Relaxed structures from a DFT study of C on Hf's site near the interface of amorphous HfO2 on amorphous SiO2

They can include metastable forms and reference structures, such as a clean host or a free molecule. Learned potentials proposed many of the starting structures, and made any amorphous part.

A periodic cell (CHf39O150Si35, charge -4), relaxed in r2SCAN:
225
Lattice="11 0 0 0 11 0 0 0 24.3671" pbc="T T T"
O 7.014 3.693 0.022
Si 8.055 2.458 0.21
Hf 7.891 7.361 0.17
C 5.398 10.168 0.298
O 1.097 3.424 0.496
O 0.831 9.025 0.47
O 4.256 10.059 0.78
Hf 4.095 7.637 0.957
O 7.227 1.353 1.083
O 9.356 2.922 1.075
O 6.07 8.025 1.144
Hf 10.637 4.723 1.188
O 8.634 5.83 1.486
O 8.869 8.576 1.479
Hf 7.396 10.144 1.531
Hf 0.221 10.661 1.479
O 2.063 0.424 1.627
O 4.349 1.323 1.775
O 9.238 0.115 1.948
Hf 2.654 2.414 1.856
O 0.648 6.001 2.335
O 3.006 8.847 2.432
O 3.356 6.498 2.513
O 4.421 3.543 2.709
Hf 3.694 10.691 2.835
Hf 5.835 2.007 2.851
O 5.876 10.867 2.856
O 0.182 1.403 2.997
Hf 9.27 1.902 3.035
O 7.474 3.175 3.023
O 0.224 9.144 2.976
O 9.855 4.223 3.239
Hf 7.952 5.087 3.245
O 1.589 3.583 3.295
Hf 1.666 7.676 3.403
Hf 9.388 8.372 3.419
O 7.571 9.255 3.448
O 6.048 5.687 3.689
Hf 4.084 5.178 3.787
O 2.861 1.276 3.911
O 8.148 0.673 4.274
Hf 0.434 4.988 4.341
O 8.336 6.784 4.437
O 10.83 7.053 4.431
O 2.206 5.967 4.737
O 5.598 1.515 4.818
Hf 1.236 1.979 4.78
O 4.376 9.978 4.757
Hf 6.429 10.246 4.79
O 9.966 2.369 5.113
O 2.076 8.654 5.182
O 9.536 9.144 5.346
O 3.993 3.896 5.448
O 0.307 0.245 5.494
O 7.601 4.496 5.51
O 6.104 8.315 5.514
O 4.485 6.379 5.609
Hf 6.547 6.382 5.671
O 1.314 3.811 5.807
Hf 9.232 0.335 5.949
O 10.2 5.253 6.093
Hf 4.008 8.434 6.107
Hf 9.791 7.262 6.21
Hf 4.442 2.124 6.317
Hf 9.044 3.588 6.495
O 2.458 1.572 6.564
Hf 2.751 5.096 6.642
O 7.318 10.618 6.608
Hf 0.941 9.829 6.703
O 8.393 1.78 7.113
O 8.027 6.806 7.129
O 0.378 7.91 7.275
O 2.801 9.668 7.395
O 4.891 0.429 7.477
O 3.165 6.953 7.55
O 5.906 2.771 7.645
O 9.908 10.249 7.597
O 5.052 8.683 7.9
O 0.017 2.925 8.05
O 3.39 3.594 8.002
Hf 6.808 0.867 8.142
O 1.245 5.439 8.099
O 5.775 5.677 8.137
O 1.008 0.19 8.41
Hf 1.789 2.028 8.407
O 8.798 4.152 8.469
Hf 1.66 7.358 8.846
Hf 7.756 5.911 8.948
Hf 3.997 10.279 8.95
Hf 5.085 3.907 9.228
Hf 10.815 4.52 9.222
Hf 4.87 7.297 9.306
O 9.723 6.358 9.399
O 3.328 1.197 9.517
Hf 10.269 10.595 9.515
O 8.425 0.983 9.589
O 6.107 10.361 9.564
O 3.179 8.448 9.722
O 0.426 8.839 9.741
O 6.911 7.478 9.846
O 3.754 5.733 9.961
O 5.944 2.092 10.098
O 6.88 4.492 10.194
O 1.391 3.497 10.303
Hf 7.982 2.756 10.506
O 1.056 6.234 10.574
O 9.053 9.178 10.581
O 0 0.886 10.819
O 9.822 3.587 10.892
Hf 7.071 9.288 10.922
O 3.998 3.57 11.034
Hf 10.371 7.579 10.954
O 5.147 8.269 11.33
O 3.903 10.527 11.297
Hf 4.236 1.604 11.368
Hf 2.563 4.98 11.409
Hf 0.282 2.505 11.802
O 9.01 6.566 12.107
Si 4.193 9.241 12.215
O 7.289 10.758 12.209
O 2.39 1.807 12.336
O 7.89 2.285 12.399
O 0.305 7.994 12.638
O 5.434 1.512 12.942
Si 6.989 1.096 13.043
O 0.971 4.253 12.963
O 3.448 5.83 12.996
O 2.94 8.619 13.044
O 7.268 8.18 13.071
Si 8.404 7.067 13.481
O 5.169 9.702 13.47
O 0.282 1.759 13.694
Si 1.829 1.356 13.805
O 1.999 10.794 14.049
Si 0.049 7.623 14.166
Si 6.132 8.637 14.184
O 9.586 4.11 14.295
Si 4.29 5.995 14.338
Si 0.189 4.529 14.375
O 7.712 5.907 14.375
O 5.32 7.265 14.416
Si 2.345 9.284 14.405
O 9.461 7.846 14.454
O 7.423 0.86 14.601
O 5.073 4.584 14.6
O 0.37 6.113 14.598
O 2.723 2.144 14.89
O 1.034 8.574 15.021
Si 8.41 4.727 15.239
O 6.975 9.352 15.382
O 3.435 9.273 15.607
O 3.406 6.229 15.7
O 7.201 3.788 15.827
O 0.685 3.867 15.768
Si 7.587 10.831 15.81
Si 5.575 3.899 15.981
O 4.879 2.457 16.287
Si 3.326 1.993 16.372
O 9.121 10.899 16.373
O 9.232 5.328 16.498
O 3.03 0.503 16.899
O 0.215 1.473 16.863
O 6.728 0.293 17.098
Si 0.829 2.978 17.097
Si 4.14 6.205 17.149
Si 3.318 9.934 17.075
O 5.034 4.838 17.21
O 2.433 2.919 17.366
O 5.212 7.404 17.352
Si 9.929 0.72 17.528
O 4.68 9.885 17.865
Si 8.898 5.782 18.008
O 7.519 6.56 17.951
O 2.287 9.063 17.961
O 9.07 1.919 18.245
O 3.032 6.462 18.291
Si 6.115 10.391 18.277
O 0.096 3.554 18.431
Si 6.373 7.519 18.482
O 6.964 9.03 18.522
O 10.045 6.739 18.584
O 10.357 10.724 18.722
O 8.674 4.454 18.892
Si 2.562 7.853 19.028
Si 9.646 3.19 19.097
O 5.954 0.255 19.605
O 1.205 7.517 19.752
O 5.861 7.027 19.928
Si 10.643 7.311 19.981
O 3.659 8.357 20.103
Si 9.908 10.349 20.255
O 9.997 8.745 20.354
O 8.357 10.737 20.484
O 9.692 2.918 20.695
Si 6.994 0.534 20.799
O 7.243 2.115 20.805
Si 4.76 7.573 21.016
O 10.38 6.223 21.139
O 10.786 0.194 21.295
Si 8.378 2.885 21.664
O 4.001 6.361 21.716
O 7.786 4.341 21.981
O 5.56 8.59 21.974
O 6.33 0.088 22.184
O 1.342 1.971 22.516
O 5.154 4.238 22.585
O 0.846 7.68 22.612
O 1.736 10.237 22.64
Si 0.669 0.475 22.658
O 2.478 4.417 22.657
Si 10.562 6.7 22.71
Si 3.884 5.231 22.895
Si 6.116 9.713 23.015
O 8.586 2.083 23.064
Si 6.63 4.631 23.109
O 9.241 7.47 23.128
Si 2.02 3.091 23.501
O 6.702 6.163 23.482
Si 1.639 8.819 23.475
O 10.72 5.464 23.74
O 3.114 8.253 23.72
O 7.519 9.341 23.764
O 10.836 0.445 24.018
O 3.288 2.555 24.296
O 4.024 5.857 24.361

A periodic cell (CHf39O150Si35, charge -4), relaxed in r2SCAN:
225
Lattice="11 0 0 0 11 0 0 0 24.3671" pbc="T T T"
Si 8.042 2.441 0.186
Hf 7.805 7.377 0.209
O 1.076 3.438 0.474
O 0.701 9.021 0.468
C 5.104 10.229 0.855
O 7.206 1.314 1.006
Hf 4.055 7.534 0.994
O 9.334 2.913 1.067
Hf 10.606 4.716 1.169
O 6 7.935 1.196
O 8.577 5.849 1.499
O 8.791 8.606 1.485
Hf 0.199 10.671 1.49
O 2.105 0.348 1.574
Hf 7.317 10.177 1.582
O 4.417 1.262 1.676
Hf 2.659 2.349 1.832
O 9.228 0.13 1.988
O 0.631 5.977 2.325
O 2.964 8.814 2.349
O 3.308 6.458 2.551
O 4.369 3.506 2.684
Hf 3.748 10.604 2.735
Hf 5.796 2.035 2.9
O 0.232 1.419 2.956
O 7.476 3.128 3.008
O 0.194 9.136 2.979
O 5.949 10.987 2.997
Hf 9.292 1.897 3.054
O 9.845 4.21 3.221
O 1.634 3.575 3.296
Hf 7.937 5.06 3.251
Hf 1.634 7.671 3.403
Hf 9.35 8.367 3.414
O 7.532 9.247 3.485
O 6.021 5.614 3.702
O 2.921 1.268 3.834
Hf 4.047 5.131 3.8
O 8.196 0.662 4.32
Hf 0.437 4.954 4.331
O 8.31 6.766 4.427
O 10.807 7.032 4.41
O 4.401 9.917 4.71
Hf 1.308 1.958 4.755
O 2.18 5.959 4.761
O 5.627 1.584 4.892
Hf 6.444 10.244 4.854
O 10.011 2.372 5.108
O 2.078 8.642 5.169
O 9.534 9.127 5.345
O 0.341 0.234 5.476
O 3.985 3.887 5.46
O 7.621 4.471 5.506
O 4.474 6.368 5.599
O 6.12 8.29 5.557
Hf 6.543 6.356 5.677
O 1.328 3.783 5.806
Hf 9.273 0.332 5.965
O 10.22 5.242 6.089
Hf 4.018 8.417 6.098
Hf 9.804 7.251 6.202
Hf 4.474 2.147 6.38
Hf 9.071 3.577 6.496
O 2.49 1.557 6.557
Hf 2.744 5.092 6.647
Hf 0.962 9.818 6.695
O 7.364 10.6 6.656
O 8.424 1.775 7.122
O 8.042 6.78 7.121
O 0.395 7.895 7.266
O 2.822 9.666 7.379
O 4.924 0.417 7.475
O 3.177 6.944 7.559
O 9.95 10.226 7.598
O 5.942 2.776 7.695
O 5.057 8.682 7.902
O 3.412 3.589 8.008
O 0.029 2.916 8.057
O 1.254 5.428 8.107
O 5.785 5.676 8.134
Hf 6.838 0.859 8.159
O 1.035 0.184 8.412
Hf 1.805 2.022 8.397
O 8.811 4.145 8.474
Hf 1.667 7.35 8.848
Hf 7.77 5.908 8.944
Hf 4.008 10.275 8.945
Hf 10.822 4.51 9.23
Hf 5.097 3.914 9.259
Hf 4.878 7.294 9.302
O 9.736 6.354 9.397
O 3.352 1.202 9.511
Hf 10.292 10.586 9.517
O 8.443 0.979 9.6
O 6.114 10.361 9.573
O 3.184 8.446 9.718
O 0.439 8.833 9.74
O 6.92 7.474 9.842
O 3.772 5.725 9.972
O 5.957 2.094 10.133
O 6.893 4.497 10.204
O 1.405 3.493 10.306
Hf 7.992 2.757 10.51
O 1.067 6.233 10.58
O 9.064 9.173 10.576
O 0.021 0.875 10.823
O 9.836 3.581 10.899
Hf 7.08 9.279 10.922
Hf 10.378 7.576 10.952
O 4.007 3.566 11.055
O 5.15 8.265 11.326
O 3.904 10.523 11.298
Hf 4.25 1.597 11.375
Hf 2.57 4.977 11.418
Hf 0.297 2.496 11.803
O 9.023 6.557 12.103
Si 4.196 9.236 12.213
O 7.301 10.75 12.207
O 2.4 1.805 12.341
O 7.904 2.283 12.401
O 0.302 8.014 12.635
Si 7.004 1.09 13.039
O 5.446 1.5 12.952
O 0.976 4.254 12.959
O 3.451 5.829 13.006
O 2.944 8.614 13.046
O 7.266 8.165 13.057
Si 8.406 7.058 13.472
O 5.174 9.693 13.469
O 0.292 1.761 13.698
Si 1.838 1.355 13.809
O 2.006 10.792 14.048
Si 0.044 7.633 14.16
Si 6.14 8.628 14.178
O 9.592 4.109 14.309
Si 4.293 5.992 14.349
Si 0.193 4.537 14.369
O 7.71 5.897 14.359
O 5.326 7.26 14.429
O 9.455 7.845 14.448
Si 2.345 9.282 14.405
O 7.456 0.852 14.591
O 5.071 4.58 14.612
O 0.368 6.121 14.581
O 2.734 2.14 14.894
O 1.03 8.579 15.02
Si 8.408 4.73 15.24
O 6.997 9.339 15.368
O 3.431 9.269 15.611
O 3.407 6.229 15.71
O 7.203 3.79 15.836
O 0.709 3.891 15.761
Si 7.605 10.819 15.796
Si 5.576 3.895 15.993
O 4.883 2.451 16.299
Si 3.33 1.987 16.378
O 9.13 10.891 16.384
O 9.216 5.359 16.495
O 0.218 1.496 16.832
O 3.016 0.499 16.904
O 6.716 0.283 17.06
Si 0.841 2.994 17.084
Si 3.301 9.928 17.079
O 5.032 4.835 17.221
Si 4.131 6.199 17.163
O 2.44 2.922 17.366
O 5.194 7.402 17.385
Si 9.95 0.732 17.515
O 4.662 9.885 17.873
Si 8.885 5.794 18.011
O 7.5 6.566 17.986
O 2.269 9.049 17.958
O 9.087 1.923 18.241
O 3.013 6.449 18.299
Si 6.102 10.402 18.252
O 0.103 3.571 18.415
Si 6.359 7.532 18.509
O 6.947 9.045 18.527
O 10.032 6.75 18.586
O 10.42 10.753 18.709
O 8.673 4.454 18.877
Si 2.535 7.841 19.03
Si 9.659 3.202 19.086
O 5.954 0.317 19.547
O 1.185 7.498 19.768
O 5.856 7.066 19.968
Si 10.615 7.328 19.986
O 3.628 8.359 20.101
Si 9.923 10.38 20.226
O 9.992 8.777 20.331
O 8.367 10.783 20.388
Si 7.022 0.599 20.712
O 7.28 2.175 20.74
O 9.725 2.954 20.686
Si 4.729 7.602 21.032
O 10.291 6.279 21.16
O 10.76 0.208 21.307
Si 8.4 2.923 21.643
O 3.981 6.395 21.749
O 7.793 4.371 21.967
O 5.482 8.66 21.989
O 6.369 0.152 22.097
O 1.325 1.967 22.505
O 5.152 4.241 22.542
O 2.467 4.397 22.617
O 0.808 7.674 22.633
Si 0.644 0.479 22.672
Si 10.471 6.76 22.733
O 1.69 10.224 22.663
Si 3.869 5.207 22.874
Si 6.034 9.837 22.947
O 8.59 2.102 23.03
Si 6.625 4.635 23.089
O 9.171 7.57 23.161
Si 2 3.089 23.486
O 6.674 6.169 23.465
Si 1.573 8.819 23.516
O 10.614 5.502 23.742
O 3.042 8.283 23.853
O 7.291 9.43 23.861
O 4.771 10.247 23.946
O 10.819 0.478 24.038
O 3.266 2.544 24.278
O 7.007 3.688 24.362
O 3.98 5.787 24.36

A periodic cell (CHf39O150Si35, charge +1, net moment 1 μB), relaxed in r2SCAN:
225
Lattice="11 0 0 0 11 0 0 0 24.3671" pbc="T T T"
O 3.617 9.921 0.02
O 7.022 3.796 0.182
Si 7.893 2.435 0.285
O 1.125 3.256 0.43
O 2.011 7.946 0.425
Hf 4.036 7.724 0.649
C 2.834 10.178 0.931
O 1.795 10.943 0.88
O 6.809 1.431 1.027
O 5.913 8.434 1.101
Hf 10.47 10.36 1.101
O 9.208 2.912 1.163
O 8.74 8.891 1.191
Hf 10.477 4.743 1.281
Hf 7.028 10.198 1.544
O 8.814 0.243 1.79
O 8.956 6.22 1.852
O 3.752 1.262 2.024
Hf 1.823 1.91 2.001
O 3.042 9.538 2.099
O 0.806 5.78 2.235
O -0.001 1.095 2.34
O 3.591 6.923 2.428
O 4.511 3.841 2.494
O 0.103 8.952 2.499
Hf 5.505 2.165 2.642
O 5.725 10.838 2.968
Hf 9.178 1.877 3.068
Hf 1.71 7.742 3.118
O 7.381 3.029 3.151
O 9.859 4.165 3.221
Hf 9.246 8.114 3.188
O 7.468 9.028 3.251
O 1.336 3.252 3.381
Hf 7.93 4.994 3.421
Hf 4.172 5.352 3.696
Hf 3.734 10.739 3.694
O 6.124 5.761 3.775
O 2.129 0.848 3.888
O 8.186 0.543 4.289
Hf 0.5 5.027 4.297
O 10.979 7.149 4.26
O 4.916 1.649 4.524
O 2.276 6.031 4.509
O 8.421 6.709 4.489
O 2.745 8.835 4.492
Hf 6.697 10.028 4.836
O 10.064 2.27 5.041
O 9.325 9.111 5.138
Hf 1.151 2.003 5.166
O 4.034 4.017 5.329
O 4.735 10.205 5.317
O 7.727 4.465 5.495
O 6.192 8.193 5.541
O 4.5 6.402 5.627
O 0.318 0.174 5.796
O 1.408 3.951 5.776
O 10.263 5.312 5.943
Hf 6.587 6.274 5.869
Hf 9.234 0.269 6.019
Hf 9.861 7.347 6.083
Hf 4.113 8.426 6.161
Hf 4.479 2.308 6.383
Hf 9.213 3.602 6.591
Hf 2.848 5.209 6.587
O 2.499 1.685 6.657
O 7.314 10.651 6.656
O 8.448 1.818 7.064
O 8.17 6.87 7.118
O 0.498 8.011 7.086
Hf 0.814 10.037 7.33
O 2.784 9.763 7.383
O 3.195 7.052 7.5
O 4.912 0.628 7.552
O 6.016 2.922 7.586
O 9.767 10.283 7.759
O 0.052 3.082 7.893
O 3.495 3.71 7.926
O 5.099 8.78 7.919
O 1.315 5.497 8.042
O 5.914 5.804 8.013
Hf 6.813 0.989 8.189
O 8.855 4.275 8.445
Hf 1.858 2.249 8.562
O 0.849 0.518 8.718
Hf 1.688 7.408 8.8
Hf 7.869 6.08 8.973
Hf 4.072 10.353 8.962
Hf 10.863 4.639 9.224
Hf 5.168 4.018 9.255
O 9.854 6.481 9.32
Hf 4.913 7.382 9.343
O 3.342 1.276 9.52
O 0.448 8.963 9.529
O 8.464 1.17 9.6
O 6.14 10.473 9.572
O 3.198 8.492 9.681
Hf 10.062 10.836 9.738
O 6.953 7.61 9.809
O 3.863 5.765 9.915
O 5.991 2.224 10.05
O 6.923 4.657 10.176
O 1.403 3.514 10.255
O 1.127 6.282 10.515
Hf 7.999 2.932 10.573
O 9.084 9.266 10.651
O 9.876 3.694 10.864
Hf 10.463 7.709 10.921
O 4.013 3.632 11.002
Hf 7.07 9.359 10.989
O 10.809 0.894 11.176
O 5.135 8.338 11.284
O 3.915 10.587 11.276
Hf 4.213 1.67 11.415
Hf 2.615 5.06 11.441
Hf 0.284 2.605 11.923
O 9.077 6.625 11.933
O 7.382 10.932 12.089
Si 4.21 9.311 12.225
O 2.388 1.898 12.364
O 7.876 2.472 12.434
O 0.421 8.002 12.581
O 5.464 1.571 12.909
O 7.296 8.174 12.921
Si 7.035 1.2 13.015
O 1.028 4.354 12.975
O 3.49 5.927 12.959
O 3.003 8.706 13.11
Si 8.462 7.072 13.338
O 5.293 9.744 13.391
O 0.335 1.892 13.792
Si 1.874 1.446 13.88
Si 0.112 7.686 14.129
Si 6.21 8.625 14.106
O 2.08 10.884 14.062
O 7.749 5.915 14.206
O 9.645 4.193 14.294
Si 4.306 6.051 14.341
O 9.503 7.872 14.295
Si 0.242 4.614 14.427
O 5.371 7.292 14.378
O 7.518 0.875 14.511
Si 2.395 9.378 14.475
O 5.021 4.612 14.586
O 0.441 6.197 14.619
O 2.779 2.232 14.94
O 1.033 8.687 14.989
Si 8.397 4.783 15.18
O 7.142 9.284 15.237
O 7.182 3.845 15.747
O 3.416 6.343 15.68
O 3.453 9.34 15.705
Si 7.611 10.798 15.686
O 0.697 3.958 15.831
Si 5.561 3.957 15.977
O 9.089 10.892 16.341
Si 3.338 2.05 16.448
O 4.885 2.528 16.359
O 9.106 5.435 16.48
O 6.514 0.184 16.785
O 0.197 1.516 16.814
O 3.022 0.552 16.945
Si 0.812 3.009 17.132
O 5.042 4.941 17.18
Si 4.114 6.282 17.151
Si 3.293 9.988 17.192
O 2.409 2.956 17.427
O 5.145 7.505 17.441
Si 9.936 0.708 17.455
Si 8.774 5.756 18.023
O 2.231 9.086 18.029
O 7.399 6.538 18.116
O 4.588 9.98 18.12
Si 6.101 10.463 18.148
O 9.04 1.847 18.22
O 2.98 6.485 18.287
O 0.041 3.515 18.481
Si 6.324 7.617 18.549
O 6.955 9.115 18.487
O 9.927 6.708 18.61
O 10.403 10.644 18.584
O 8.611 4.39 18.869
Si 9.573 3.119 19.086
Si 2.458 7.836 19.053
O 6.292 0.577 19.265
O 1.103 7.425 19.781
Si 10.528 7.294 19.972
O 5.836 7.253 20.061
Si 10.025 10.342 20.129
O 3.478 8.3 20.235
O 9.949 8.742 20.375
O 8.595 10.963 20.51
Si 7.079 0.477 20.645
O 9.553 2.763 20.684
O 0.133 0.07 21.056
Si 4.575 7.455 21.061
O 7.061 2.001 21.167
O 10.189 6.22 21.173
O 3.839 6.085 21.522
O 6.289 10.403 21.546
Si 8.34 2.773 21.771
O 8.032 4.314 22.149
O 0.55 4.195 22.381
Si 0.05 5.732 22.445
O 5.146 8.219 22.42
Si 0.717 0.148 22.558
O 5.503 4.465 22.577
O 1.188 6.884 22.623
O 1.525 1.609 22.691
Si 6.432 9.253 22.655
O 1.493 9.678 22.735
Si 4.044 5.092 22.798
O 7.877 8.553 22.75
O 3.01 3.846 22.943
O 8.527 2.012 23.216
Si 1.556 3.169 23.175
Si 6.922 4.774 23.25
Si 1.1 8.273 23.49
O 10.591 0.207 23.709
O 10.127 5.766 23.835
O 7.214 6.231 23.797
O 10.591 8.48 24.028
O 4.059 6.012 24.123
Hf 8.746 7.446 24.148
O 6.233 10.058 24.06

A periodic cell (CHf39O150Si35, charge +2), relaxed in r2SCAN:
225
Lattice="11 0 0 0 11 0 0 0 24.3671" pbc="T T T"
O 5.312 10.557 0.029
Si 8.106 2.426 0.099
Hf 7.825 7.28 0.241
O 1.69 3.084 0.471
O 0.841 8.918 0.494
Hf 4.19 7.34 0.895
O 7.247 1.298 0.966
O 4.389 1.405 1.012
O 9.394 2.92 1.003
Hf 10.22 4.925 1.101
O 6.115 7.743 1.18
O 8.888 8.624 1.378
Hf 7.454 10.179 1.471
Hf 0.266 10.598 1.468
O 8.439 5.829 1.652
O 2.229 0.154 1.814
O 9.272 0.101 1.944
Hf 2.429 2.209 2.079
O 0.517 5.91 2.191
O 3.215 8.716 2.177
O 3.267 6.288 2.39
Hf 5.773 1.918 2.675
O 4.26 3.265 2.661
O 0.343 1.478 2.842
O 5.543 10.807 2.766
O 0.22 9.107 2.934
Hf 9.318 1.917 3.013
O 7.431 3.022 2.955
O 9.804 4.174 3.153
Hf 1.686 7.588 3.175
O 7.488 9.288 3.285
O 1.663 3.554 3.442
Hf 7.827 4.961 3.444
Hf 9.333 8.365 3.38
Hf 3.473 10.305 3.353
O 5.923 5.49 3.736
Hf 3.958 5.01 3.771
O 2.876 1.2 4.024
O 8.154 0.65 4.2
Hf 0.35 5.014 4.276
O 10.847 7.095 4.332
O 8.287 6.782 4.389
O 2.143 5.98 4.639
O 2.547 8.783 4.607
O 5.649 1.563 4.66
Hf 6.468 10.266 4.764
Hf 1.189 1.947 4.939
O 10.019 2.33 5.052
O 4.477 10.245 5.155
O 9.332 9.164 5.267
O 3.835 3.803 5.43
O 6.021 8.272 5.409
O 7.647 4.489 5.522
O 0.282 0.169 5.555
O 4.405 6.304 5.596
O 1.235 3.852 5.806
Hf 6.481 6.338 5.775
Hf 9.159 0.314 5.943
O 10.17 5.3 5.965
Hf 4.025 8.419 6.144
Hf 4.406 1.988 6.152
Hf 9.8 7.322 6.152
O 2.375 1.592 6.621
Hf 9.142 3.585 6.572
O 7.236 10.675 6.575
Hf 2.743 5.172 6.656
O 8.355 1.818 7.064
O 8.041 6.881 7.076
O 0.418 8.076 7.097
Hf 0.794 10.115 7.146
O 2.719 9.692 7.421
O 4.841 0.49 7.522
O 5.782 2.775 7.515
O 3.159 7.022 7.519
O 9.78 10.369 7.678
O 0.019 3.116 7.862
O 5.037 8.752 7.901
O 3.312 3.73 8.024
O 1.179 5.566 7.976
O 5.823 5.768 7.99
Hf 6.751 0.966 8.192
O 8.812 4.247 8.445
Hf 1.831 2.235 8.518
O 0.83 0.476 8.644
Hf 1.609 7.463 8.783
Hf 7.769 6.03 8.928
Hf 4 10.299 9.007
Hf 5.065 3.965 9.208
Hf 10.804 4.661 9.239
O 9.753 6.479 9.298
Hf 4.866 7.335 9.337
O 3.324 1.249 9.479
O 8.403 1.127 9.578
O 0.372 8.956 9.584
O 6.091 10.43 9.571
O 3.152 8.461 9.696
Hf 10.06 10.778 9.687
O 6.898 7.563 9.807
O 3.828 5.742 9.938
O 5.942 2.178 9.994
O 6.846 4.595 10.125
O 1.343 3.514 10.234
O 1.056 6.263 10.469
Hf 7.951 2.891 10.557
O 9.02 9.251 10.626
O 9.815 3.686 10.852
Hf 10.373 7.674 10.926
O 3.963 3.598 10.988
Hf 7.028 9.328 11.008
O 10.78 0.9 11.087
O 5.098 8.311 11.279
O 3.868 10.559 11.258
Hf 4.181 1.643 11.406
Hf 2.58 5.043 11.451
Hf 0.242 2.593 11.884
O 8.97 6.64 11.957
O 7.326 10.894 12.132
Si 4.161 9.277 12.212
O 2.343 1.865 12.308
O 7.844 2.425 12.42
O 0.353 7.941 12.577
O 5.428 1.561 12.898
O 0.995 4.343 12.928
Si 6.996 1.179 13.049
O 3.469 5.87 12.993
O 7.252 8.221 13.001
O 2.931 8.652 13.041
Si 8.393 7.082 13.382
O 5.208 9.745 13.391
Si 1.844 1.404 13.826
O 0.309 1.873 13.752
O 2.005 10.836 13.975
Si 0.062 7.646 14.133
Si 6.139 8.672 14.165
O 9.63 4.197 14.282
O 7.714 5.917 14.261
O 9.464 7.851 14.331
Si 0.232 4.589 14.396
Si 4.306 6.03 14.369
O 5.322 7.313 14.392
Si 2.325 9.336 14.402
O 7.445 0.893 14.571
O 5.081 4.619 14.601
O 0.436 6.166 14.617
O 2.808 2.147 14.863
O 0.979 8.665 14.968
Si 8.42 4.798 15.213
O 7.004 9.383 15.328
O 3.408 9.293 15.598
O 0.737 3.867 15.741
O 3.44 6.28 15.733
O 7.232 3.842 15.797
Si 7.624 10.853 15.78
Si 5.606 3.924 15.978
O 4.95 2.462 16.256
O 9.162 10.88 16.317
Si 3.405 1.995 16.362
O 9.186 5.461 16.479
O 0.295 1.429 16.832
O 3.096 0.511 16.896
O 6.74 0.318 17.046
Si 0.899 2.948 17.057
Si 3.324 9.935 17.085
O 5.045 4.835 17.219
Si 4.165 6.21 17.192
O 2.498 2.926 17.329
O 5.271 7.374 17.432
Si 10.01 0.65 17.476
O 4.708 9.831 17.842
Si 8.907 5.743 18.045
O 2.286 9.075 17.988
O 9.152 1.825 18.226
O 7.536 6.517 18.185
Si 6.136 10.398 18.212
O 3.063 6.496 18.343
O 0.16 3.53 18.379
O 7.039 9.07 18.448
Si 6.425 7.574 18.554
O 10.081 6.637 18.688
O 10.404 10.606 18.666
O 8.718 4.351 18.832
Si 9.727 3.119 19.022
Si 2.55 7.876 19.064
O 5.957 0.256 19.553
O 1.22 7.502 19.858
Si 10.656 7.268 20.048
O 5.929 7.285 20.073
O 3.6 8.416 20.183
Si 9.914 10.282 20.185
O 8.372 10.696 20.408
O 9.986 8.684 20.451
O 9.834 2.841 20.629
Si 7.037 0.534 20.693
O 7.327 2.108 20.752
Si 4.72 7.674 21.076
O 10.75 0.141 21.267
O 10.395 6.201 21.274
Si 8.521 2.81 21.569
O 4.034 6.358 21.702
O 8.036 4.304 21.919
O 6.422 0.102 22.122
O 5.324 8.675 22.23
O 5.361 4.214 22.397
O 1.181 1.968 22.479
O 2.738 4.136 22.526
Si 0.644 0.392 22.594
O 1.608 10.041 22.587
Si 4.034 5.099 22.723
Si 10.928 6.161 22.787
Si 6.82 4.626 22.937
O 1.081 7.282 22.885
O 8.681 2.012 23.001
Si 6.054 9.854 23.025
Si 1.525 3.357 23.243
O 3.753 0.781 23.334
O 0.32 4.597 23.348
O 6.912 6.188 23.262
Si 1.684 8.693 23.51
O 7.365 9.306 23.849
O 3.219 8.357 23.876
O 10.922 0.367 24.037
O 9.784 6.366 23.955
O 4.112 5.653 24.233
C 4.42 0.621 24.315
O 7.117 3.706 24.281
